Simulation summary

pristine Si(001)(2×1), band of the rock of BH2 bonded to Si (one mode per cell) at the reacting site after the step BH3(g) → BH2* + H* (at the two atoms of one dimer (bare Si and bare Si)), in-plane cell area of 2.4 nm²
functional: rev-vdW-DF2
remark: not checked against measurements; the product may have lower forms
integrated IR absorption intensity per cell, polarised along the surface normal: 0.0 km/mol

a-SiO2 (4.1 OH/nm²), band of the C-C stretch of CH bonded to two C and Hf (mixed with the skeletal bend at Hf bonded to five C, two N and O; the lower in wavenumber of 2 such; one mode per cell) at the reacting site before the step O-H* + O-Hf(C5H5)(NMe2)2* → (O)2Hf(C5H5)(NMe2)* + HNMe2 (earlier: HfCp(NMe2)3 binds at O-H and loses NMe2 as HNMe2), in-plane cell area of 1.5 nm²
functional: rev-vdW-DF2
remark: not checked against measurements; one small patch, and a learned potential made the glass
integrated IR absorption intensity per cell, polarised along the surface normal: 0.1 km/mol